First-principles data

Calculations on AlAsO4 in Pnma, orthorhombic with DFT-r2SCAN yield an E_form of -2.15 eV atom⁻¹. Experimentally, AlAsO4 (P3121) has a formation enthalpy of -1431.1 kJ/mol, or -2.4721 eV/atom (298.15 K).